Simulation summary

Within vdW-DF2, a neutral N vacancy (site 6 of 8) in In6GaAlN8 (space group Pm) (32-atom cell, from the pure elements) (remark: doubtful: it includes the strain energy of another functional's geometry) is found to have a defect formation energy of 0.89 eV.